First-principles data

(101) surface of α-cristobalite SiO2 with a single-silanol density of 4.9 nm⁻², N atom (in C6H17HfN2O; bonded to 2 C and Hf; one of 2 alike) of the adsorbed product of the step O-Hf(NEtMe)3* + H2O → O-Hf(NEtMe)2(OH)* + HNEtMe (earlier: Hf(NEtMe)4 binds at O-H and loses NEtMe as HNEtMe), coverage 0.61 per nm² by r2SCAN+rVV10 (remark: the product may have lower forms) → distance from N to its nearest bonded C neighbour 1.45 Å, length of the longest nitrogen–carbon bond 1.46 Å, bonded N–Hf distance 2.01 Å, z coordinate relative to the highest non-hydrogen atom of the slab without adsorbate 2.6 Å